Simulation summary

formula  symmetry  case  method  thermoelectric power (TEP) at 900 K with doping of 1e+18 per cubic centimetre [μV K⁻¹]  thermoelectric power (TEP) at 900 K with doping of 1e+19 per cubic centimetre [μV K⁻¹]  thermoelectric power (TEP) at 900 K with doping of 1e+20 per cubic centimetre [μV K⁻¹]  thermoelectric power (TEP) at 900 K with doping of 1e+21 per cubic centimetre [μV K⁻¹]
rock salt KCl  Fm-3m  positive charge carriers (holes)  HSE06+SOC  876  678  480  287